Simulation summary

At the RPBE//rev-vdW-DF2 level, amidine formation on Ru(0001) via Me-amd(ad) + H2O(ad) → HMe-amd(ad) + OH(ad) (HMe-amd: N,N'-dimethylacetamidine, Me-amd: N,N'-dimethylacetamidinate) shows a transition-state energy relative to the separately adsorbed reactants of 0.47 eV.

At the DFT (r2SCAN) level, Mg/Si co-substituted wurtzite AlN with cation-site fractions of 12.5% Mg and 12.5% Si (stress-free, one quasi-random Al36Mg6Si6N48 cell, single domain) (remark: not checked against measurements) shows an elastic constant C11 of 379 GPa, an elastic constant C12 of 131 GPa, an elastic constant C13 of 103 GPa, an elastic constant C33 of 352 GPa and an elastic constant C44 of 116 GPa.

According to hybrid DFT (HSE06), tin adatom on free-standing monolayer hexagonal BN (remark: such values missed their lab check) has a (+2/+1) thermodynamic transition level above the valence band edge of -1.26 eV, a position of the +2/+1 defect transition level relative to E_vac of -7.83 eV, a (+1/0) thermodynamic transition level above the valence band edge of 1.30 eV, a position of the +1/0 defect transition level relative to E_vac of -5.27 eV, a (0/-1) thermodynamic transition level above the valence band edge of 4.88 eV and a position of the 0/-1 defect transition level relative to E_vac of -1.69 eV.

At the ωB97X-D3(BJ) level, gaseous SnMe(NH2)3⁺ (doublet, cation of: triamido(methyl)tin) shows a lowest spin population (Hirshfeld) on an individual amido ligand of -0.01 and a highest Hirshfeld spin population of any NH2 group of 0.56.